Task: estimate the r2SCAN+rVV10 result for C11H19ClNNbOSi (space group P-1, #2).
Answer: average Bader charge of Cl -0.66 e